CoAl2SO8 in Cmmm, -1.6% biaxial strain in the (001) plane / HSE06 / maximum first-shell Al–neighbour separation r_max: 1.965 Å / lattice strain perpendicular to the (001) planes: 0.718 %